Simulation summary

Task: estimate the r2SCAN+SOC result for the (10-11) face of RhPt2Al4 in R-3m (thickness t = 10.8 Å).
Answer: density of states within about 0.2 eV of the Fermi energy 0.168 states/eV per atom